{"formula": "hexagonal IrLiP2", "sg": "P6_3/mmc", "xc": "HSE06", "computed least direct gap [eV]": 0.60}
{"formula": "monoclinic Mn2O5As", "sg": "C2/c", "xc": "r²SCAN", "computed least direct gap [eV]": 0.80}